Computed values

tetragonal silver gallium disulfide (P$\bar{4}$m2), on the lattice of AgGaSe2 / r²SCAN / Voigt–Reuss–Hill shear modulus 21.94 GPa / VRH-averaged elastic modulus E 53.59 GPa / C$_{11}$ 73.77 GPa / C$_{12}$ 2.59 GPa / C$_{13}$ 20.24 GPa [measured: unstrained AgGaS2 (I-42d): shear modulus = 19 GPa, Young's modulus = 52 GPa]
rhombohedral CrTi$_3$C$_4$ (R$\bar{3}$m) / SevenNet-0 (machine-learned potential) / ΔH$_f$ -0.67 eV per atom
orthorhombic GaBaBO$_4$ (Pnma) / HSE06 / calculated smallest direct gap 5.463 eV
tetragonal Cu$_2$SrGeO$_4$ (I$\bar{4}$2m) / SevenNet-l3i5 (machine-learned potential) / volume per atom 12.9 Å³ per atom
orthorhombic RhSrBaH$_5$ (Imm2), +2.4% uniaxial strain along [100], other dimensions held / MS2 / CBM effective mass 0.74 mₑ
hanawaltite (Hg$_7$O$_3$Cl$_2$), -2% biaxial strain in the (001) plane / r²SCAN / calculated smallest direct gap 1.320 eV
Zn2HfSnO6 (R3) / SevenNet-0 (machine-learned potential) / ΔH$_f$ -2.12 eV per atom
Al6As5Sb (P3m1) / r²SCAN / ΔH$_f$ -0.55 eV per atom